First-principles data

SnPbGe₂Se₃S [No. 8]
functional: PET-OMat-S (machine-learned potential)
remark: doubtful: it includes the strain energy of another functional's geometry
SnPbGe₂Se₄–SnPbGe₂S₄ mixing energy (Pm endmembers as reference): 9.494 meV per atom